First-principles data

VNiNa2F7 (space group Imma); r2SCAN+U; energy of formation: -2.9 eV/atom
FrCeAuTe3 (space group Cmcm); r2SCAN+rVV10; energy above hull: 5 meV/atom; density: 7.21 g/cm³; formation energy with spin-orbit coupling: -1.133 eV/atom
Cu2La2O5 (space group P-1); r2SCAN+U; computed least direct gap: 1.44 eV
BaCu2(TeO3)2Cl2 (space group P21); r2SCAN; bulk modulus: 45 GPa
MgIr2Al2 (space group P4/mbm); r2SCAN; electrons per atom (filled shells, Ir 5d): 8.3; band centre from the Fermi level (filled shells, Ir 5d): -3.00 eV; electrons per atom (filled shells, Al 3p): 2.3; band centre from the Fermi level (filled shells, Al 3p): -4.38 eV
YAsSe (space group I4/mmm); r2SCAN; volume: 22 Å³/atom
Y5Se5S2 (space group C2/m); r2SCAN+rVV10; interband ε2 (3 eV): 0.99; interband ε2 (5 eV): 9.1
Pd4MgLaSb2 (space group R-3m); r2SCAN; shear modulus: 27.7 GPa; Young's modulus: 76.2 GPa; Poisson ratio: 0.37; density: 8.75 g/cm³; hydrostatic bulk modulus: 98.3 GPa; universal anisotropy index: 0.66
C4H8BF4N5 (space group P-1); r2SCAN+rVV10; electron mass (at 8° from b): 5.9 m_e; electron mass (at 8° from the normal to the ab plane): 22 m_e
Cu3NaF7 (space group C2/c); r2SCAN shifted to the HSE06 gap; refractive index at long wavelengths: 1.54; electronic permittivity: 2.37; refractive index at 589 nm: 1.56; birefringence at long wavelengths: 0.082; birefringence at 589 nm: 0.090; Abbe number: 40
thallium gallium ditelluride (TlGaTe2) (space group I4/mcm); r2SCAN+rVV10; mean Bader basin volume (Tl): 28.5 Å³; mean Bader basin volume (Ga): 17.1 Å³; mean Bader basin volume (Te): 38.4 Å³
BiAu2La2 (space group P4/mbm); r2SCAN+rVV10; plasma frequency: 3.43 eV; rms Fermi velocity: 5.28 ×10⁵ m/s; resistivity times mean free path: 23.0 ×10⁻¹⁶ Ω m²; lowest plasma frequency: 3.29 eV; highest plasma frequency: 3.70 eV; resistivity times mean free path along best axis: 19.2 ×10⁻¹⁶ Ω m²
RhMoP (space group P-62m); r2SCAN; volume: 14 Å³/atom
Mo4Sc2Si5 (space group Ibam); r2SCAN; elastic constant (C44): 104 GPa; elastic constant (C55): 91.0 GPa; elastic constant (C66): 134 GPa
Y2SbTe (space group R3m); r2SCAN+rVV10; mean Bader basin volume (Y): 17.6 Å³; mean Bader basin volume (Sb): 41.3 Å³; mean Bader basin volume (Te): 42.2 Å³
Li4Mn3HfS8 (space group R-3m); r2SCAN; quadrupole coupling size (Hf): 696 MHz; highest NQR line (Hf): 149 MHz
KNa2VBr6 (space group R3); HSE06; sizes of the largest moments within atomic spheres (V): 1.86 μB
Hf3CPN (space group P-3m1); r2SCAN; states at Fermi level with spin-orbit coupling: 0.24 per eV per atom; cohesive energy with spin-orbit coupling: 7.05 eV/atom
Sm3Tb(PO4)4 (space group Cm); r2SCAN; distance to the next valence band: 0.02 eV
BiLaCa (space group I4/mmm); r2SCAN+rVV10; volume: 33 Å³/atom
Au6Pd2Mg (space group P42/mnm); r2SCAN; computed band gap: 0.0 eV
AlK2CsO3 (space group C2/m); r2SCAN; electrons per atom (filled shells, O 2p): 5.3; band centre from the valence band top (filled shells, O 2p): -1.27 eV
Fe2Se3S (space group Pm); r2SCAN; nearest neighbours (Fe–S): 2.26 Å; nearest neighbours (Fe–Se): 2.33 Å
LaAcNb2O8 (space group I-4); r2SCAN; mean Bader basin volume (La): 17.9 Å³; mean Bader basin volume (Ac): 20.3 Å³; mean Bader basin volume (Nb): 10.4 Å³; mean Bader basin volume (O): 14.7 Å³
Ag2CoPdF6 (space group P-1); r2SCAN+U; electrons per atom (filled shells, F 2p): 5.7; band centre from the valence band top (filled shells, F 2p): -4.45 eV
Co5SrAs3 (space group Cmcm); r2SCAN; nearest neighbours (Co–As): 2.29 Å; nearest neighbours (Co–Co): 2.39 Å; nearest neighbours (Sr–As): 3.13 Å
NiAu2Sb6 (space group P-31m); r2SCAN+rVV10; unscreened plasma energy of free electrons: 4.80 eV; least unscreened plasma energy over polarisations: 4.63 eV; lowest plasmon: 15.79 eV; plasmonic quality −ε1/ε2 at 633 nm: 0.60; sunlight absorbed by an opaque piece: 28 %; daylight through a 10 nm film: 17 %
CuTa4Si (space group I422); r2SCAN; mean Bader charge (Ta): 0.66 e; mean Bader charge (Cu): -1.24 e; mean Bader charge (Si): -1.39 e
Ru2MgY2 (space group P4/mbm); r2SCAN; nearest neighbours (Ru–Ru): 2.52 Å; nearest neighbours (Mg–Ru): 2.81 Å; nearest neighbours (Y–Ru): 2.90 Å
Sn2In3Ca (space group Cmmm); r2SCAN; interband ε2 (0.5 eV): 149; interband ε2 (0.75 eV): 114; interband ε2 (1 eV): 91; interband ε2 (1.25 eV): 67; interband ε2 (1.5 eV): 39; interband ε2 (2 eV): 19
Y2B5 (space group C2/c); r2SCAN; electrons per atom (filled shells, Y 4d): 1.9; band centre from the Fermi level (filled shells, Y 4d): -2.99 eV; electrons per atom (filled shells, B 2p): 2.5; band centre from the Fermi level (filled shells, B 2p): -4.77 eV
Ti2AmLiO6 (space group Pmc21); r2SCAN; computed least direct gap: 0.76 eV; computed band gap with spin-orbit coupling: 0.49 eV